First-principles data

Task: estimate the r²SCAN+rVV10 result for strontium silver bromide (SrAg2Br4) [C2/m, No. 12].
Answer: formation energy -1.23 eV per atom

Q: What does DFT (r2SCAN) give for intermetallic CaNi4Sn12 [Im-3, No. 204]?
A: The formation energy is -0.14 eV per atom.

Q: What does DFT (r2SCAN) give for Sc6PdP2S3 [C2/m, No. 12]?
A: The formation energy is -1.74 eV per atom.

Task: estimate the DFT (r2SCAN) result for CaMgZnIn [F-43m].
Answer: formation energy -0.29 eV per atom

Task: estimate the DFT (r2SCAN) result for ThCoSi3 [I4mm].
Answer: formation energy -0.64 eV per atom

Q: What does DFT (r2SCAN) give for CuAg6Zn5 [Immm]?
A: The formation energy is -0.01 eV per atom.

Q: What does DFT (r2SCAN) give for intermetallic SrMgAl3 [I-4m2, No. 119]?
A: The formation energy is -0.23 eV per atom.

Task: estimate the DFT (r2SCAN) result for YPt2In2 [P4/nmm].
Answer: formation energy -0.80 eV per atom